Relaxed structures from a DFT study of CH3CHOH adsorbed on Mo(110) precovered with 8.9 Cl per nm²

They can include metastable forms and reference structures, such as a clean host or a free molecule. Learned potentials proposed many of the starting structures, and made any amorphous part.

A slab (C2Cl10H5Mo64O), relaxed in rev-vdW-DF2 with the first 32 atoms held:
82
Lattice="10.9074 0 0 -3.6358 10.2836 0 0 0 25" pbc="T T F"
Mo 0 0 6
Mo 2.727 0 6
Mo 5.454 0 6
Mo 8.181 0 6
Mo -0.909 2.571 6
Mo 1.818 2.571 6
Mo 4.545 2.571 6
Mo 7.272 2.571 6
Mo -1.818 5.142 6
Mo 0.909 5.142 6
Mo 3.636 5.142 6
Mo 6.363 5.142 6
Mo -2.727 7.713 6
Mo 0 7.713 6
Mo 2.727 7.713 6
Mo 5.454 7.713 6
Mo 0.909 1.285 8.226
Mo 3.636 1.285 8.226
Mo 6.363 1.285 8.226
Mo 9.089 1.285 8.226
Mo 0 3.856 8.226
Mo 2.727 3.856 8.226
Mo 5.454 3.856 8.226
Mo 8.181 3.856 8.226
Mo -0.909 6.427 8.226
Mo 1.818 6.427 8.226
Mo 4.545 6.427 8.226
Mo 7.272 6.427 8.226
Mo -1.818 8.998 8.226
Mo 0.909 8.998 8.226
Mo 3.636 8.998 8.226
Mo 6.363 8.998 8.226
Mo 2.747 0.024 10.387
Mo -1.81 5.14 10.45
Mo 6.35 5.104 10.437
Mo 5.48 7.677 10.429
Mo 8.177 7.711 10.438
Mo 1.814 10.279 10.448
Mo 7.268 10.259 10.444
Mo -0.891 2.573 10.476
Mo 1.817 2.586 10.454
Mo 4.562 2.596 10.464
Mo 7.275 2.561 10.459
Mo 3.635 5.135 10.511
Mo 0.88 5.167 10.492
Mo -0.032 7.744 10.484
Mo 2.703 7.723 10.499
Mo 4.571 10.254 10.471
Mo 7.116 6.315 12.534
Mo -1.76 9.218 12.541
Mo 6.404 1.228 12.616
Mo 9.158 1.186 12.637
Mo 3.654 1.337 12.576
Mo 0.922 1.364 12.597
Mo 8.257 3.776 12.626
Mo 2.693 3.957 12.647
Mo 1.725 6.471 12.591
Mo 3.77 8.895 12.587
Mo -0.001 3.817 12.727
Mo -1.046 6.393 12.688
Mo 4.463 6.468 12.73
Mo 5.556 3.827 12.82
Mo 6.413 9.005 12.771
Mo 0.93 9.163 12.802
Cl -2.713 7.761 14.334
Cl 3.931 2.874 14.516
Cl 0.462 7.329 14.536
Cl 6.972 2.757 14.561
Cl -1.353 4.735 14.645
Cl 2.903 5.689 14.588
Cl 5.9 5.674 14.623
Cl 2.652 9.795 14.569
Cl -0.594 10.156 14.606
O 9.119 0.921 14.812
Cl 0.77 2.436 14.852
C 6.143 9.882 14.86
H 7.197 10.107 15.104
H 9.744 1.582 15.209
H 4.572 8.652 15.803
C 5.568 9.062 16.005
H 6.238 8.218 16.222
H 5.509 9.682 16.919

A slab (C2Cl10H5Mo64O), relaxed in rev-vdW-DF2 with the first 32 atoms held:
82
Lattice="10.9074 0 0 -3.6358 10.2836 0 0 0 25" pbc="T T F"
Mo 0 0 6
Mo 2.727 0 6
Mo 5.454 0 6
Mo 8.181 0 6
Mo -0.909 2.571 6
Mo 1.818 2.571 6
Mo 4.545 2.571 6
Mo 7.272 2.571 6
Mo -1.818 5.142 6
Mo 0.909 5.142 6
Mo 3.636 5.142 6
Mo 6.363 5.142 6
Mo -2.727 7.713 6
Mo 0 7.713 6
Mo 2.727 7.713 6
Mo 5.454 7.713 6
Mo 0.909 1.285 8.226
Mo 3.636 1.285 8.226
Mo 6.363 1.285 8.226
Mo 9.089 1.285 8.226
Mo 0 3.856 8.226
Mo 2.727 3.856 8.226
Mo 5.454 3.856 8.226
Mo 8.181 3.856 8.226
Mo -0.909 6.427 8.226
Mo 1.818 6.427 8.226
Mo 4.545 6.427 8.226
Mo 7.272 6.427 8.226
Mo -1.818 8.998 8.226
Mo 0.909 8.998 8.226
Mo 3.636 8.998 8.226
Mo 6.363 8.998 8.226
Mo 9.994 2.565 10.431
Mo 3.62 5.154 10.412
Mo 0.016 7.701 10.417
Mo 4.526 10.257 10.417
Mo 2.706 0.029 10.511
Mo 5.455 0.001 10.468
Mo 10.901 0.006 10.456
Mo 1.813 2.58 10.46
Mo 4.542 2.563 10.489
Mo 7.276 2.564 10.46
Mo -1.813 5.135 10.453
Mo 6.394 5.131 10.512
Mo 0.924 5.173 10.453
Mo 2.719 7.702 10.496
Mo 5.455 7.715 10.47
Mo 8.175 7.707 10.489
Mo 9.088 1.28 12.521
Mo -0.035 3.818 12.477
Mo 3.611 1.31 12.624
Mo 2.736 3.875 12.632
Mo 5.405 3.884 12.553
Mo 7.308 6.411 12.62
Mo -0.905 6.455 12.647
Mo -1.782 8.972 12.552
Mo 3.68 9.076 12.624
Mo 6.419 1.285 12.66
Mo 1.833 6.43 12.685
Mo 4.517 6.384 12.662
Mo 0.876 8.969 12.662
Mo 6.344 9.057 12.661
Mo 8.213 3.777 12.845
Mo 0.819 1.293 12.853
Cl 5.977 7.236 14.523
Cl 4.787 0.317 14.56
Cl 2.396 2.317 14.594
Cl 9.966 2.516 14.561
Cl 6.49 3.097 14.631
Cl 8.635 5.593 14.599
Cl 0.512 7.334 14.629
Cl -2.868 9.735 14.635
Cl 3.132 5.55 14.691
Cl 4.131 9.701 15.097
H 2.211 8.585 16.147
H 3.656 6.947 16.408
C 3.149 8.774 16.681
O 3.836 7.678 17.044
H 6.295 0.465 17.357
C 3.135 9.834 17.733
H 4.156 10.059 18.068
H 2.56 9.461 18.596

A slab (C2Cl10H5Mo64O), relaxed in rev-vdW-DF2 with the first 32 atoms held:
82
Lattice="10.9074 0 0 -3.6358 10.2836 0 0 0 25" pbc="T T F"
Mo 0 0 6
Mo 2.727 0 6
Mo 5.454 0 6
Mo 8.181 0 6
Mo -0.909 2.571 6
Mo 1.818 2.571 6
Mo 4.545 2.571 6
Mo 7.272 2.571 6
Mo -1.818 5.142 6
Mo 0.909 5.142 6
Mo 3.636 5.142 6
Mo 6.363 5.142 6
Mo -2.727 7.713 6
Mo 0 7.713 6
Mo 2.727 7.713 6
Mo 5.454 7.713 6
Mo 0.909 1.285 8.226
Mo 3.636 1.285 8.226
Mo 6.363 1.285 8.226
Mo 9.089 1.285 8.226
Mo 0 3.856 8.226
Mo 2.727 3.856 8.226
Mo 5.454 3.856 8.226
Mo 8.181 3.856 8.226
Mo -0.909 6.427 8.226
Mo 1.818 6.427 8.226
Mo 4.545 6.427 8.226
Mo 7.272 6.427 8.226
Mo -1.818 8.998 8.226
Mo 0.909 8.998 8.226
Mo 3.636 8.998 8.226
Mo 6.363 8.998 8.226
Mo -0.015 7.696 10.342
Mo 8.177 -0.001 10.443
Mo -0.886 2.584 10.432
Mo 7.287 2.572 10.353
Mo 9.086 5.139 10.429
Mo 1.816 10.268 10.409
Mo 2.743 0.001 10.465
Mo 10.903 0.001 10.514
Mo 1.843 2.56 10.482
Mo 4.559 2.566 10.456
Mo 6.358 5.14 10.503
Mo 0.931 5.154 10.488
Mo 3.619 5.162 10.55
Mo 2.707 7.733 10.498
Mo 5.454 7.71 10.533
Mo 8.167 7.696 10.485
Mo 6.47 1.438 12.486
Mo 8.139 3.757 12.52
Mo -0.733 6.465 12.547
Mo 0.792 8.686 12.531
Mo 3.69 1.156 12.625
Mo 0.003 3.828 12.581
Mo -1.866 8.988 12.624
Mo 0.954 1.3 12.658
Mo 9.181 1.284 12.679
Mo 2.801 3.754 12.691
Mo 5.45 3.882 12.734
Mo 4.523 6.446 12.656
Mo 6.339 9.026 12.653
Mo 3.529 9.063 12.672
Mo 7.376 6.4 12.781
Mo 1.935 6.12 13.185
Cl 1.756 10.277 14.236
Cl 8.943 5.193 14.391
Cl 2.29 0.474 14.611
Cl -0.306 2.334 14.591
Cl 6.813 2.736 14.605
Cl 5.72 5.559 14.63
Cl 0.27 7.413 14.648
Cl 3.418 7.546 14.644
Cl 7.656 8.153 14.597
Cl 5.113 10.058 14.624
O 2.632 3.504 14.852
C 2.297 4.923 15.143
H 3.464 3.249 15.298
H 3.232 5.346 15.534
H 0.261 4.67 15.946
C 1.276 4.939 16.267
H 1.24 5.941 16.717
H 1.582 4.227 17.054

A slab (C2Cl10H5Mo64O), relaxed in rev-vdW-DF2 with the first 32 atoms held:
82
Lattice="10.9074 0 0 -3.6358 10.2836 0 0 0 25" pbc="T T F"
Mo 0 0 6
Mo 2.727 0 6
Mo 5.454 0 6
Mo 8.181 0 6
Mo -0.909 2.571 6
Mo 1.818 2.571 6
Mo 4.545 2.571 6
Mo 7.272 2.571 6
Mo -1.818 5.142 6
Mo 0.909 5.142 6
Mo 3.636 5.142 6
Mo 6.363 5.142 6
Mo -2.727 7.713 6
Mo 0 7.713 6
Mo 2.727 7.713 6
Mo 5.454 7.713 6
Mo 0.909 1.285 8.226
Mo 3.636 1.285 8.226
Mo 6.363 1.285 8.226
Mo 9.089 1.285 8.226
Mo 0 3.856 8.226
Mo 2.727 3.856 8.226
Mo 5.454 3.856 8.226
Mo 8.181 3.856 8.226
Mo -0.909 6.427 8.226
Mo 1.818 6.427 8.226
Mo 4.545 6.427 8.226
Mo 7.272 6.427 8.226
Mo -1.818 8.998 8.226
Mo 0.909 8.998 8.226
Mo 3.636 8.998 8.226
Mo 6.363 8.998 8.226
Mo -2.728 7.714 10.349
Mo 2.727 0.001 10.417
Mo 1.837 2.576 10.439
Mo 4.546 2.569 10.352
Mo 3.649 5.13 10.417
Mo 6.365 5.141 10.412
Mo 0.007 0.01 10.457
Mo 5.436 0.002 10.501
Mo 8.17 0.005 10.536
Mo 7.266 2.584 10.5
Mo 9.981 2.57 10.498
Mo 0.898 5.145 10.523
Mo 9.079 5.151 10.502
Mo -0.014 7.718 10.499
Mo 2.722 7.725 10.497
Mo 5.446 7.701 10.463
Mo 3.57 1.489 12.518
Mo 5.254 3.828 12.496
Mo 7.397 6.56 12.517
Mo -1.902 8.835 12.519
Mo 0.064 3.777 12.589
Mo 1.918 6.376 12.569
Mo 0.91 1.239 12.653
Mo 9.1 1.29 12.654
Mo 8.093 3.905 12.728
Mo 4.584 6.415 12.652
Mo 3.633 8.982 12.65
Mo 6.295 9.044 12.714
Mo 0.832 9.057 12.732
Mo 6.328 1.295 12.758
Mo 2.594 3.928 12.918
Mo -0.887 6.409 12.889
Cl 6.42 5.107 14.339
Cl -0.849 10.227 14.34
Cl 4.768 2.41 14.54
Cl 10.468 0.409 14.624
Cl 7.88 2.159 14.621
Cl -1.073 4.546 14.622
Cl 0.825 7.206 14.601
Cl -2.422 7.495 14.631
Cl 4.902 7.971 14.607
Cl 2.411 9.846 14.62
C 2.126 4.21 15.128
H 1.306 4.925 15.234
O 3.291 4.956 15.539
H 0.859 2.608 15.829
H 3.982 4.322 15.806
H 2.585 2.239 16.008
C 1.839 3.045 16.061
H 1.811 3.411 17.104

A slab (C2Cl10H5Mo64O), relaxed in rev-vdW-DF2 with the first 32 atoms held:
82
Lattice="10.9074 0 0 -3.6358 10.2836 0 0 0 25" pbc="T T F"
Mo 0 0 6
Mo 2.727 0 6
Mo 5.454 0 6
Mo 8.181 0 6
Mo -0.909 2.571 6
Mo 1.818 2.571 6
Mo 4.545 2.571 6
Mo 7.272 2.571 6
Mo -1.818 5.142 6
Mo 0.909 5.142 6
Mo 3.636 5.142 6
Mo 6.363 5.142 6
Mo -2.727 7.713 6
Mo 0 7.713 6
Mo 2.727 7.713 6
Mo 5.454 7.713 6
Mo 0.909 1.285 8.226
Mo 3.636 1.285 8.226
Mo 6.363 1.285 8.226
Mo 9.089 1.285 8.226
Mo 0 3.856 8.226
Mo 2.727 3.856 8.226
Mo 5.454 3.856 8.226
Mo 8.181 3.856 8.226
Mo -0.909 6.427 8.226
Mo 1.818 6.427 8.226
Mo 4.545 6.427 8.226
Mo 7.272 6.427 8.226
Mo -1.818 8.998 8.226
Mo 0.909 8.998 8.226
Mo 3.636 8.998 8.226
Mo 6.363 8.998 8.226
Mo 5.446 0.012 10.428
Mo -0.893 2.569 10.431
Mo 7.276 2.568 10.429
Mo 9.08 5.142 10.427
Mo 0.01 7.707 10.41
Mo 4.556 10.268 10.432
Mo 2.714 0.02 10.5
Mo 10.897 0.011 10.533
Mo 1.819 2.563 10.479
Mo 4.529 2.574 10.475
Mo 3.63 5.145 10.452
Mo 0.924 5.163 10.463
Mo 6.357 5.152 10.476
Mo 2.712 7.692 10.462
Mo 5.464 7.714 10.479
Mo 8.154 7.72 10.504
Mo -0.027 3.817 12.512
Mo 3.661 9.041 12.512
Mo 6.331 1.307 12.565
Mo 5.479 3.837 12.631
Mo 8.15 3.874 12.581
Mo 7.282 6.402 12.647
Mo -1.774 8.965 12.551
Mo 0.912 9.017 12.649
Mo 3.647 1.299 12.66
Mo 9.023 1.318 12.658
Mo 2.746 3.86 12.664
Mo -0.922 6.415 12.651
Mo 4.544 6.407 12.66
Mo 1.792 6.451 12.652
Mo 0.852 1.297 12.794
Mo 6.311 9.017 12.852
Cl 5.037 0.33 14.568
Cl -0.61 2.463 14.576
Cl 8.654 5.433 14.565
Cl 3.041 5.586 14.602
Cl 5.981 7.128 14.632
Cl 0.448 7.402 14.571
Cl -2.81 9.702 14.65
Cl 4.737 10.037 14.59
Cl 2.549 2.286 14.691
Cl 6.073 3.498 15.11
H 4.007 4.089 16.338
H 4.001 1.909 16.639
C 4.859 3.601 16.821
O 4.647 2.343 17.24
H 5.915 5.39 17.33
C 5.676 4.414 17.767
H 6.605 3.889 18.027
H 5.093 4.567 18.69

A slab (Cl10Mo64), relaxed in rev-vdW-DF2 with the first 32 atoms held:
74
Lattice="10.9074 0 0 -3.6358 10.2836 0 0 0 25" pbc="T T F"
Mo 0 0 6
Mo 2.727 0 6
Mo 5.454 0 6
Mo 8.181 0 6
Mo -0.909 2.571 6
Mo 1.818 2.571 6
Mo 4.545 2.571 6
Mo 7.272 2.571 6
Mo -1.818 5.142 6
Mo 0.909 5.142 6
Mo 3.636 5.142 6
Mo 6.363 5.142 6
Mo -2.727 7.713 6
Mo 0 7.713 6
Mo 2.727 7.713 6
Mo 5.454 7.713 6
Mo 0.909 1.285 8.226
Mo 3.636 1.285 8.226
Mo 6.363 1.285 8.226
Mo 9.089 1.285 8.226
Mo 0 3.856 8.226
Mo 2.727 3.856 8.226
Mo 5.454 3.856 8.226
Mo 8.181 3.856 8.226
Mo -0.909 6.427 8.226
Mo 1.818 6.427 8.226
Mo 4.545 6.427 8.226
Mo 7.272 6.427 8.226
Mo -1.818 8.998 8.226
Mo 0.909 8.998 8.226
Mo 3.636 8.998 8.226
Mo 6.363 8.998 8.226
Mo 5.44 0.006 10.364
Mo 9.078 5.144 10.363
Mo -2.707 7.716 10.448
Mo -0.03 7.732 10.436
Mo -0.893 2.554 10.487
Mo 1.852 2.551 10.456
Mo 4.559 2.59 10.469
Mo 7.259 2.576 10.459
Mo 0.924 5.129 10.482
Mo 3.659 5.13 10.536
Mo 6.357 5.138 10.493
Mo 2.739 7.706 10.478
Mo 5.479 7.704 10.458
Mo -3.612 10.278 10.513
Mo -0.92 10.281 10.48
Mo 4.545 10.275 10.457
Mo 6.317 1.085 12.577
Mo 3.646 1.336 12.611
Mo 9.062 1.288 12.648
Mo 0.186 3.752 12.634
Mo 8.363 3.983 12.576
Mo -1.021 6.239 12.587
Mo 7.263 6.43 12.618
Mo 1.722 6.494 12.561
Mo 6.303 8.995 12.606
Mo 1.073 9.134 12.565
Mo 0.869 1.303 12.747
Mo -1.737 8.878 12.749
Mo 3.794 8.881 12.66
Mo 5.585 3.732 12.792
Mo 2.712 3.9 12.755
Mo 4.48 6.447 12.754
Cl 0.017 7.687 14.336
Cl 7.286 2.561 14.355
Cl 2.307 0.352 14.556
Cl 4.031 2.888 14.629
Cl -1.054 4.639 14.588
Cl 5.927 5.539 14.583
Cl 2.805 5.755 14.61
Cl 7.526 8.215 14.607
Cl 2.558 9.747 14.614
Cl 10.239 1.225 14.806
